Computed values

optB88-vdW//rev-vdW-DF2 gives H2O adsorbed on (10-15)-oriented Ru precovered with ethylbenzene at 1.8 × 10¹⁴ molecules/cm² (1.69 nm² cell, PhEt: ethylbenzene) (remark: the same calculation in rev-vdW-DF2 missed its lab check on clean surfaces; the clean surface's cell may differ in width) a ΔΔE_ads vs. clean surface (positive = weaker binding) of 0.21 eV.
rev-vdW-DF2 gives H2(ads) on Ir(111) precovered with cyclopentadienyl (Cp) groups at 1.2 per nm² (1.61 nm² surface supercell) (remark: this method missed its lab check on clean surfaces; the clean surface's cell may differ in width) a ΔΔE_ads vs. clean surface (positive = weaker binding) of -0.04 eV.